Computed values

* reaction Ru(C6H6)(chd)* → Ru(chd)* + C6H6* on Ru(0001), chd: 1,3-cyclohexadiene: harmonic transition-state theory on RPBE//rev-vdW-DF2 (remark: the path may rise further; only an estimate, as no saddle converged; the reactant is unbound in this method, so this means little) log10(k_1/s⁻¹), forward step, T = 200 °C -0.3, log10(k_1/s⁻¹), forward step, T = 300 °C 1.9, log10(k_1/s⁻¹), forward step, T = 400 °C 3.5
* Langmuir–Hinshelwood reaction O* + H2O* → 2 OH* on Rh(211): harmonic transition-state theory on r²SCAN+rVV10//rev-vdW-DF2 (remark: the same calculation in rev-vdW-DF2 missed its lab check on barriers; the barrier may be too low, as DFT didn't follow the whole path; a lower minimum lies just before the saddle; the slab's lower magnetic state isn't used) log10 of the forward rate constant in site⁻¹ s⁻¹ at 200 °C and unit coverages 11.9, log10 of the forward rate constant in site⁻¹ s⁻¹ at 300 °C and unit coverages 11.8, log10 of the forward rate constant in site⁻¹ s⁻¹ at 400 °C and unit coverages 11.6
* the reaction Mo(CH2CHCHCH2)3* → Mo(CH2CHCHCH2)2(CH2CHCHCH)* + H* on Mo(110): harmonic transition-state theory on rev-vdW-DF2 (remark: this method missed its lab check on barriers; the barrier may be far too high, as the path may not begin at the reactant's lowest pose) log10(k_1/s⁻¹), forward step, T = 200 °C -27.9, log10(k_1/s⁻¹), forward step, T = 300 °C -20.8, log10(k_1/s⁻¹), forward step, T = 400 °C -15.7, log10 of the reverse rate constant in s⁻¹ at 300 °C, per site at unit coverages -32.0, log10 of the probability of reaction per surface impingement from the gas at 300 °C 0.0
* SiH2I(a) → SiHI(a) + H(a) on the Si-terminated (112) face of the tetragonal polymorph of MoSi2: harmonic transition-state theory on r²SCAN+rVV10//rev-vdW-DF2 (remark: the same calculation in rev-vdW-DF2 missed its lab check on barriers) log10(k_1/s⁻¹), forward step, T = 200 °C 6.1, log10(k_1/s⁻¹), forward step, T = 300 °C 7.2, log10(k_1/s⁻¹), forward step, T = 400 °C 8.0, log10 of the reverse rate constant in s⁻¹ at 300 °C, per site at unit coverages 3.5
* CNH(ads) → CN(ads) + H(ads) on the Ni(111) surface: harmonic transition-state theory on r²SCAN+rVV10//rev-vdW-DF2 (remark: the same calculation in rev-vdW-DF2 missed its lab check on barriers) log10(k_1/s⁻¹), forward step, T = 200 °C 4.7, log10(k_1/s⁻¹), forward step, T = 300 °C 6.1, log10(k_1/s⁻¹), forward step, T = 400 °C 7.1, log10 of the reverse rate constant in s⁻¹ at 300 °C, per site at unit coverages 3.5
* step in which adsorbed AlH3Cl and adsorbed RhCl2 react to give adsorbed AlH2Cl and adsorbed RhHCl2 on Al/Rh-terminated RhAl(110): harmonic transition-state theory on r²SCAN+rVV10//rev-vdW-DF2 (remark: the same calculation in rev-vdW-DF2 missed its lab check on barriers; only an estimate, as no saddle converged; further bonds break past the saddle) log10 of the forward rate constant in site⁻¹ s⁻¹ at 200 °C and unit coverages 5.2, log10 of the forward rate constant in site⁻¹ s⁻¹ at 300 °C and unit coverages 6.5, log10 of the forward rate constant in site⁻¹ s⁻¹ at 400 °C and unit coverages 7.5, log10 of the reverse rate constant in s⁻¹ at 300 °C, per site at unit coverages 3.0
* reaction Ir(EtCp)(cod)* + O* → Ir(cyclo[C(CHCH3)CHCHCHCH])(cod)* + OH* on Ir(111) precovered with 5.0 O per nm², 1.61 nm² cell, cod: 1,5-cyclooctadiene: harmonic transition-state theory on r²SCAN+rVV10//rev-vdW-DF2 (remark: the same calculation in rev-vdW-DF2 missed its lab check on clean surfaces' barriers; may be too fast, as any rise to the separated fragments isn't counted) log10 of the forward rate constant in site⁻¹ s⁻¹ at 200 °C and unit coverages 2.2, log10 of the forward rate constant in site⁻¹ s⁻¹ at 300 °C and unit coverages 4.2, log10 of the forward rate constant in site⁻¹ s⁻¹ at 400 °C and unit coverages 5.5
* CCCHCC* dissociation into CHCC* and C2* on the Al/Ni-terminated NiAl(110) surface: harmonic transition-state theory on RPBE//rev-vdW-DF2 log10(k_1/s⁻¹), forward step, T = 200 °C -4.8, log10(k_1/s⁻¹), forward step, T = 300 °C -1.6, log10(k_1/s⁻¹), forward step, T = 400 °C 0.6, log10 of the reverse rate constant in s⁻¹ at 300 °C, per site at unit coverages 2.8